First-principles data

InMe3 adsorbed on GaAs(100)-(2×2), ending in As dimers with one H each, coverage 0.78 per nm², reacted: split into InC2H6 (on As) and CH3 (on As), 1 In-C bond opened / HSE06-D3//r²SCAN+rVV10 (remark: not checked against measurements; other products may be lower) / reactive adsorption energy from the gas (negative if exothermic) -2.08 eV